First-principles data

According to r²SCAN, Pb5Ge3O8 in I4mm has an onset energy of strong light absorption (abs. coeff. 10/μm) of 2.851 eV, an optical reflectance for 589 nm light of 24.50 %, an optical constant n at 589 nm of 2.954, a k (589 nm) of 0.127, an optical constant n at 193 nm of 1.696 and a k (193 nm) of 1.484.
At the GGA-PBEsol level, ordered Fe3Si0.5Ge0.5 in P4/mmm, tetragonal (alternating spin-up and spin-down (100) planes) shows an electronic density of states near the Fermi level (within about 0.2 eV) of 1.168 states/eV per atom, a degree of spin polarisation around EF of -8.44 %, a largest local magnetic moment (spin contribution) of 2.737 Bohr magnetons and a total energy with respect to the ferromagnetically initialised solution of 104.7 meV per Fe atom.
At the SevenNet-0 (machine-learned potential) level, Hf3PbO in Cmcm, orthorhombic (remark: without LO-TO splitting) shows a maximum zone-center phonon frequency (no LO-TO splitting) of 410 cm^-1.
According to MACE-MPA-0 (machine-learned potential), CsRbH2Cl4 in I422 has an atomic volume of 29.2 Å^3/atom.
At the r²SCAN level, In2PBi in I-42d, tetragonal shows an atomic volume of 31.4 Å^3/atom.
At the WC level, ordered Si0.5Ge0.5 in P-6m2, hexagonal shows a calculated band gap of 0.30 eV. Measurements on Si0.5Ge0.5 (alloy, amorphous) find an optical gap of 1.45 eV (film, hydrogenated a-Si,Ge:H, about 50 at.% Ge, glow discharge, Tauc plot).
At the GGA-PBEsol level, Cu2Sb-type MnAlGe in P4/nmm (-1.5% biaxial strain in the (001) plane) shows a cell parameter a of 3.790 Å, a unit cell dimension c of 5.881 Å, a ρ of 6.075 g/cc, a ⟨dNN⟩ of 2.502 Å, a shortest Al–neighbor distance in the first coordination shell of 2.519 Å and a distance from Al to its farthest first-shell neighbor of 2.683 Å. Experiment gives unstrained MnAlGe (tetragonal, P4/nmm) a = 3.91, c = 5.943 Å (X-ray diffraction) and a density of 5.65 g/cm³.
According to r²SCAN, CaLaFe4Pb4 in P4/mmm, tetragonal has an electronic density of states near the Fermi level (within about 0.2 eV) of 0.670 states/eV per atom, a degree of spin polarisation around EF of -48.07 % and a largest local magnetic moment (spin contribution) of 3.134 Bohr magnetons.